Calculated properties

| formula | case | method | mean Bader charge of Al [e] | mean Bader charge of V [e] | mean Bader charge of Mg [e] | mean Bader charge of N [e] |
|---|---|---|---|---|---|---|
| AlN in the flat-layer P6_3/mmc-type hexagonal structure (planarity imposed), with Mg on 33.3% and V on 16.7% of cation sites | fully relaxed, single Al24Mg16V8N48 SQS | r2SCAN+rVV10 | 2.52 | 2.01 | 1.71 | -2.16 |